According to r2SCAN, triclinic Nb12CoBi3O36 [P1, triclinic] has a formation energy of -2.56 eV/atom.
According to r2SCAN, tetragonal InCo2Zr2 [P4/mbm, tetragonal] has a formation energy of -0.35 eV/atom.
At the r²SCAN+rVV10 level, tetragonal VScGe [I4/mmm, tetragonal] shows a formation energy of -0.71 eV/atom.
According to HSE06, monoclinic La4Sr3O9 [Cc, monoclinic] has a formation energy of -3.18 eV/atom.
At the r2SCAN level, orthorhombic CdCaO2 [Pnma, orthorhombic] shows a formation energy of -2.15 eV/atom.
At the r2SCAN level, tetragonal Ni2HfB2 [I4/mmm, tetragonal] shows a formation energy of -0.69 eV/atom.
At the r²SCAN+rVV10 level, HgCdAsI [Pmma] shows a formation energy of -0.31 eV/atom.
According to HSEsol, tetragonal CdHg7Tl24Br40 [I-4m2, tetragonal] has a formation energy of -0.78 eV/atom.
At the r2SCAN level, monoclinic Zr2Hf4N5 [C2/m, monoclinic] shows a formation energy of -1.78 eV/atom.
According to r²SCAN+rVV10, orthorhombic InAsSe3 [Cmc21, orthorhombic] has a formation energy of -0.40 eV/atom.
Measurements on Cs2O2 (Immm) find a formation enthalpy of -497.87 kJ/mol, or -1.29 eV/atom (298.15 K). According to r2SCAN, orthorhombic Cs2O2 [Immm, orthorhombic] has a formation energy of -1.14 eV/atom.
According to r²SCAN+U, orthorhombic V3KO7 [Pmmn, orthorhombic] has a formation energy of -2.43 eV/atom.